First-principles data

r²SCAN predicts that LaAu3 (P63/mmc) has a computed band gap of 0.0 eV.

r²SCAN predicts that a neutral Ta vacancy (next to 4 As and 2 P) in Ta3Nb3AsP5 (P1) (48-atom cell) has a mean outward shift of the defect site's first shell of neighbours of -0.062 Å and a largest shift of a host atom of 0.085 Å.